Q: What does HSE06 on r²SCAN geometries give for an In atom (neighbours O at 2.05, 2.07, 2.16 and 2.18 Å; nearest metal Zn at 3.04 Å; 3.99 Å from the defect) at an O vacancy holding one H (charge 0; as H on metal; the missing O was bonded to 2 Ga and 2 Zn; nearest metals Ga at 1.8 Å, Ga at 2.1 Å, Zn at 2.5 Å, Zn at 2.9 Å and Zn at 2.9 Å) in amorphous 1:3:6 indium-gallium-zinc oxide (remark: not checked against measurements; a learned potential made the glass; this method's Ga and In couplings were 30 to 70% too small in two measured radicals; the isotropic part lacks core polarization; this form is never the stable one in HSE06)?
A: The isotropic hyperfine interaction with the indium-115 nucleus is 490 MHz, the principal value of A(¹¹⁵In) with the smallest magnitude is 455 MHz, the intermediate-magnitude principal value of the ¹¹⁵In hyperfine tensor is 462 MHz and the strongest principal hyperfine coupling to the indium-115 nucleus is 552 MHz.

Task: estimate the LAK on r²SCAN geometries result for an In atom (neighbours O at 2.09, 2.16 and 2.18 Å; H at 1.87 Å; nearest metal In at 3.26 Å; 1.87 Å from the defect) at an O vacancy with one H 3.3 Å away (charge 0; as H on metal; the missing O was bonded to 1 In and 2 Zn; the metals nearest to the vacant site are In at 2.0 Å, In at 2.0 Å, In at 2.6 Å, In at 2.7 Å and In at 3.8 Å) in amorphous indium zinc oxide with an atomic In:Zn ratio of 2:1 (remark: not checked against measurements; a learned potential made the glass; it may ionize in a larger cell; the isotropic part lacks core polarization; this form is never the stable one in HSE06).
Answer: isotropic hyperfine interaction with the indium-115 nucleus 1318 MHz, principal value of A(¹¹⁵In) with the smallest magnitude 1257 MHz, intermediate-magnitude principal value of the ¹¹⁵In hyperfine tensor 1262 MHz and strongest principal hyperfine coupling to the indium-115 nucleus 1434 MHz

Q: What does HSE06 on r²SCAN geometries give for an In atom (neighbours O at 2.11, 2.18, 2.20, 2.21, 2.33 and 2.49 Å; nearest metal Ga at 3.11 Å; 4.25 Å from the defect) at an O vacancy holding one H (charge 0; as H on metal; the missing O was bonded to 2 In and 1 Ga; nearest metals Ga at 1.9 Å, In at 2.3 Å, Zn at 2.7 Å, In at 2.7 Å and In at 3.6 Å) in melt-quenched amorphous InGaZnO4 (quench rate 270 K/ps) (remark: not checked against measurements; a learned potential made the glass; it may ionize in a larger cell; this method's Ga and In couplings were 30 to 70% too small in two measured radicals; the isotropic part lacks core polarization; this form is never the stable one in HSE06)?
A: The isotropic hyperfine interaction with the indium-115 nucleus is 200 MHz, the principal value of A(¹¹⁵In) with the smallest magnitude is 197 MHz, the intermediate-magnitude principal value of the ¹¹⁵In hyperfine tensor is 197 MHz and the strongest principal hyperfine coupling to the indium-115 nucleus is 206 MHz.

Task: estimate the HSE06 on r²SCAN geometries result for an In atom (neighbours O at 2.04, 2.12, 2.15, 2.16, 2.21 and 2.61 Å; nearest metal Ga at 3.03 Å; 4.93 Å from the defect) at an O vacancy holding one H (charge 0; as H on metal; the missing O was bonded to 2 Ga and 1 Zn; nearest metals Zn at 1.7 Å, Ga at 1.9 Å, Ga at 1.9 Å, Ga at 3.1 Å and Zn at 3.3 Å) in amorphous 1:2:1 indium-gallium-zinc oxide (remark: not checked against measurements; a learned potential made the glass; it may ionize in a larger cell; this method's Ga and In couplings were 30 to 70% too small in two measured radicals; the isotropic part lacks core polarization; this form is never the stable one in HSE06).
Answer: isotropic hyperfine interaction with the indium-115 nucleus 212 MHz, principal value of A(¹¹⁵In) with the smallest magnitude 207 MHz, intermediate-magnitude principal value of the ¹¹⁵In hyperfine tensor 207 MHz and strongest principal hyperfine coupling to the indium-115 nucleus 220 MHz

Q: What does LAK on r²SCAN geometries give for an In atom (neighbours O at 2.07, 2.12, 2.19, 2.26 and 2.37 Å; H at 2.06 Å; nearest metal Ga at 3.16 Å; 2.06 Å from the defect) at an O vacancy with one H 2.8 Å away (charge 0; as H on metal; the missing O was bonded to 2 In and 1 Ga; the metals nearest to the vacant site are Ga at 1.8 Å, Ga at 2.3 Å, In at 2.4 Å, Zn at 2.5 Å and In at 2.9 Å) in amorphous In-Ga-Zn oxide (In:Ga:Zn = 4:2:3) (remark: not checked against measurements; a learned potential made the glass; it may ionize in a larger cell; the isotropic part lacks core polarization; this form is never the stable one in HSE06)?
A: The isotropic hyperfine interaction with the indium-115 nucleus is 110 MHz, the principal value of A(¹¹⁵In) with the smallest magnitude is 99.0 MHz, the intermediate-magnitude principal value of the ¹¹⁵In hyperfine tensor is 101 MHz and the strongest principal hyperfine coupling to the indium-115 nucleus is 131 MHz.

Task: estimate the LAK on r²SCAN geometries result for an In atom (neighbours O at 2.05, 2.13, 2.18, 2.25, 2.25 and 2.31 Å; nearest metal In at 2.94 Å; 6.07 Å from the defect) at an O vacancy holding one H (charge 0; as H on metal; the missing O was bonded to 2 In and 2 Ga; nearest metals In at 1.8 Å, Ga at 2.1 Å, In at 2.5 Å, Ga at 2.9 Å and In at 3.0 Å) in amorphous In-Ga oxide (In:Ga = 2:1) (remark: not checked against measurements; a learned potential made the glass; it may ionize in a larger cell; the isotropic part lacks core polarization; this form is never the stable one in HSE06).
Answer: isotropic hyperfine interaction with the indium-115 nucleus 76.2 MHz, principal value of A(¹¹⁵In) with the smallest magnitude 74.9 MHz, intermediate-magnitude principal value of the ¹¹⁵In hyperfine tensor 75.2 MHz and strongest principal hyperfine coupling to the indium-115 nucleus 78.5 MHz